DFT results

Within r²SCAN, a Ga atom (bonded to 4 O; 3.30 Å from the defect) at an O vacancy (charge 0; the missing O was bonded to 1 Ga and 3 Zn; nearest metals Zn at 1.7 Å, Zn at 1.8 Å, Zn at 1.9 Å, Ga at 3.0 Å and Zn at 3.2 Å) in amorphous Ga-Zn mixed oxide with a molar Ga-to-Zn ratio of 1:2 (remark: not checked against measurements; a learned potential made the glass; includes a lasting rearrangement of the glass; with the core hole its sign may differ) is found to have an initial-state Ga 1s core-level shift (CLS) from the mean Ga binding energy in the defect-free film of -0.15 eV and an initial-state Ga 1s core-level binding energy shift relative to the same atom in the defect-free structure of -0.18 eV.
Within r2SCAN+rVV10, the band of the antisymmetric W-F stretch of F bonded to W (the higher in wavenumber of 2 such; one mode per cell) at the reacting site before the step O-WF5* + H2O → O-WF4(OH)* + HF (earlier: WF6 binds at O-H and loses F as HF) on amorphous InGaZnO4 with 6.9 OH per nm² (1.2 nm² cell) (remark: not checked against measurements; one small patch, and a learned potential made the glass; less sure, as it couples to atoms that were held) is found to have a surface-normal component of the infrared intensity per cell of 1.7 km/mol.